Within HSE06 + spin-orbit coupling, electrons in K3Cu3As2 (space group R-3m) is found to have a maximum S²σ/τ at 300 K of 14 ×10¹⁰ W/(m K² s), a maximum S²σ/τ at 600 K of 41 ×10¹⁰ W/(m K² s) and a maximum S²σ/τ at 900 K of 71 ×10¹⁰ W/(m K² s).

P-type transport in CaZnTi$_2$O$_6$ (space group No. 15) was studied in HSE06 + spin-orbit coupling, where its maximum S²σ/τ at 300 K equals 8.2 ×10¹⁰ W/(m K² s), its maximum S²σ/τ at 600 K equals 15 ×10¹⁰ W/(m K² s) and its maximum S²σ/τ at 900 K equals 19 ×10¹⁰ W/(m K² s).